First-principles data

crystal & symmetry & case & method & result \\
\hline
InSr$_{2}$Ge$_{3}$ & P3m1 & - & r2SCAN meta-GGA & E$_{form}$ -0.5 eV/atom \\
MgCdZn2Se4 & I-42m & interstitial P & the study of a defect (r2SCAN+rVV10, against HSE06's band edges, with one trapped carrier's self-interaction removed) & defect formation energy at mid-gap under the most favorable growth conditions 2.60 eV; formation energy of the interstitial with the Fermi level at midgap, referenced to the pure element 2.60 eV \\
scheelite WCaO$_{4}$ & - & - & r2SCAN+U, scaled to measurement & Mn²⁺ luminescence energy from r2SCAN+U 2.28 eV \\
Pd$_{3}$Te$_{8}$(10$\bar{1}$0) slab & R$\bar{3}$ & - & r2SCAN meta-GGA & work function Φ 4.8 eV \\